With PBEsol, we obtain for the iron tin germanide Fe3SnGe (No. 166) (remark: without LO-TO splitting) a highest optical phonon frequency at Γ of 301 cm⁻¹.
With PBEsol, we obtain for the tungsten titanium oxide WTiO4 (No. 26) (remark: without LO-TO splitting) a highest optical phonon frequency at Γ of 828 cm⁻¹.
With PET-OMat-S (machine-learned potential), we obtain for Si2CSn (Fmm2) (remark: without LO-TO splitting) a highest optical phonon frequency at Γ of 679 cm⁻¹.
With PET-OMat-S+D3(BJ) (machine-learned potential), we obtain for PbZnSeTe (P3m1) (remark: without LO-TO splitting) a highest optical phonon frequency at Γ of 227 cm⁻¹.
With PBEsol, we obtain for Cd1 S3 Se1 Zn3 (No. 8) (remark: without LO-TO splitting) a highest optical phonon frequency at Γ of 321 cm⁻¹.
With PBEsol, we obtain for ScHf4Zn5 (P4/mmm) (remark: without LO-TO splitting) a highest optical phonon frequency at Γ of 220 cm⁻¹.
Calculations on Ca2PtP (Amm2) with PBEsol (remark: without LO-TO splitting) yield a highest optical phonon frequency at Γ of 322 cm⁻¹.
Calculations on the Mg-Zr compound Mg5Zr4 (No. 139) with EAM (force field) (remark: without LO-TO splitting) yield a highest optical phonon frequency at Γ of 286 cm⁻¹.